Computed values

compound & space group & system & theory & remark & V/N [Å³ per atom] \\
\hline
SnCSi & Imm2 & +2.4% biaxial strain in the (001) plane & CHGNet 0.3.0 (machine-learned potential) & - & 17.6 \\
ordered Ge₀.₅Sn₀.₅S & C2/m & - & PET-OMat-S (machine-learned potential) & - & 22.8 \\
RbZnInBr6 & P312 & - & HSE & - & 35.7 \\
Rb2CaZnF6 & Fm-3m & - & GGA-PBEsol & - & 15.5 \\
In₃Al₂P₂Sb₃ & R3m & - & N12 & - & 28.1 \\
W₂GaC & P6₃/mmc & - & AM05 & - & 13.0 \\
Y₃RuAl₃Sn₂ & P6̄2m & - & r²SCAN & - & 21.9 \\
HfZrSe₂Te₂ & P3̄m1 & ε_biax = -1% in the (0001) plane & HSE06+D3(BJ) & - & 25.3 \\
Ti2As2TeSe & Imm2 & - & GGA-PBEsol & doubtful: it relaxed to a cell whose proportions differ from the given one's by over 8% & 18.5 \\
MgIr2Sn2 & P-3m1 & - & vdW-DF2 & - & 21.4 \\
CdZn₃Se₂STe & Cm & - & HSE & - & 25.0 \\
ordered Ta₀.₅Nb₁.₅Ni & Amm2 & - & GGA-PBEsol & - & 15.1 \\